Compound  Symmetry  Theory  Remark  LO phonon at Γ [cm⁻¹]  expt.
monoclinic GaTe  C2/m  r2SCAN  the highest of several in any direction  274  -
3R-copper gallium oxide  -  HSEsol  the highest of several in any direction  785  -
chalcopyrite zinc germanium phosphide  -  r2SCAN  the highest of several in any direction  403  -
pyrope (Mg3Al2Si3O12)  -  revPBE+D3  the highest of several  1031  -
platinum diselenide  P-3m1  r2SCAN0  it relaxed far from the starting structure; the highest of several in any direction  248  -
β-Bi2Mo2O9  -  BLYP  the highest of several in any direction  891  -
HgCl  I4/mmm  r2SCAN+rVV10  the highest of several in any direction  276  -
scheelite-type barium tungstate  I41/a  r2SCAN  the highest of several in any direction  910  -
silver tungstate  Pnn2  BLYP  the highest of several in any direction  850  -
zircon-type terbium phosphate  -  r2SCAN+D3  the highest of several in any direction  1189  -
Sc3CrO6  R-3  LDA  the highest of several in any direction  724  -
RbCoF3  Pm-3m  LDA  the highest polar mode's; the same as its TO mode, since it is a metal in this method  429  -
tantalum(V) nitride  Cmcm  r2SCAN  the highest of several in any direction  962  -
ferroelectric sodium nitrite  -  HSE06  the highest of several in any direction  1475  -
wurtzite beryllium oxide  P63mc  RPBE  the highest of several in any direction  1050  zone-centre LO phonon = 32.7 THz
iron phosphorus trisulfide  C2/m  RPBE  the highest of several in any direction  560  -
β-silver molybdate  -  PBE+D3  D3 may have made this false; the highest of several  837  -
rock-salt ytterbium monosulfide  Fm-3m  vdW-DF-cx  the same as its TO mode, since it is a metal in this method  240  zone-centre LO phonon = 272 cm⁻¹ (IR)
Ba3V2O8  R-3m  HSE06+D3  the highest of several in any direction  973  -
SiP2O7  Pa-3  PBE  the highest of several  1292  -
cubic barium zirconate  Pm-3m  r2SCAN+rVV10  the highest of several  704  -
zero-dimensional perovskite tetracesium lead hexabromide  R-3c  r2SCAN  the highest of several in any direction  126  -
zircon-type LuVO4  I41/amd  B3LYP  the highest of several in any direction  970  -
pyrochlore yttrium dititanate  -  HSE06+D3  the highest of several  767  -
CuAs2O4  P42/mbc  r2SCAN+D4  the highest of several in any direction; with HSE06's ε∞  780  -
perovskite potassium cobalt fluoride  Pm-3m  r2SCAN+rVV10  the highest of several; with PBEsol+U's ε∞  533  -
wurtzite aluminum nitride  P63mc  r2SCAN0  the highest of several in any direction  955  zone-centre LO phonon = 890 cm⁻¹ (hexagonal, single crystal, A1, infrared spectroscopy)
wulfenite (PbMoO4)  I41/a  PBE+D3  D3 may have made this false; the highest of several in any direction  870  -
calcium hydroxide  P-3m1  PBE  the highest of several in any direction  3713  -
rutile-type manganese(II) fluoride  -  PBE+D3  D3 may have made this false; the highest of several in any direction  467  -
lanthanum vanadate  P21/c  PBE+U  the highest of several in any direction  904  -
normal spinel magnesium aluminate  -  r2SCAN+D4  the highest of several  861  -